First-principles data

rev-vdW-DF2 run on Ta((CH3)3CNH)N adsorbed on N-terminated ε-TaN(10-11) finished: C-N bond length of the adsorbed species = 1.50 Å
rev-vdW-DF2 run on Al(CH2CHCH2)(N(CH3)2) on the Al/Ni-terminated NiAl(110) surface finished: C-N bond length of the adsorbed species = 1.48 Å